With LDA, we obtain for Ga3AlPSb3 (space group R3m) (remark: doubtful: it includes the strain energy of another functional's geometry) a formation energy from the elements of -0.15 eV atom⁻¹.
Calculations on intermetallic CrFe₂Al (space group P4/mmm, No. 123) with HSE06 yield a formation energy from the elements of 0.76 eV atom⁻¹.
Calculations on FeSi-type RuGe with MACE-MPA-0 (machine-learned potential) yield a formation energy from the elements of -0.29 eV atom⁻¹.
Calculations on the palladium indium antimonide Pd₅InSb (space group P4/mmm, No. 123) with HSE06 (remark: doubtful: it includes the strain energy of another functional's geometry) yield a formation energy from the elements of -0.70 eV atom⁻¹.
With LAK, we obtain for Ca₂CdO₂I₂ (space group C2/m, No. 12) a formation energy from the elements of -2.17 eV atom⁻¹.
Calculations on intermetallic Mg₃La₃Pt₂Pd (space group P6̄2m, No. 189) with PBEsol yield a formation energy from the elements of -0.79 eV atom⁻¹.
Calculations on Hf5Bi4 (space group I4/m) with HSE06 (remark: doubtful: it includes the strain energy of another functional's geometry) yield a formation energy from the elements of -0.23 eV atom⁻¹.
With optPBE-vdW, we obtain for intermetallic Co₂PtAl₄ (space group R3̄m, No. 166) a formation energy from the elements of -0.65 eV atom⁻¹.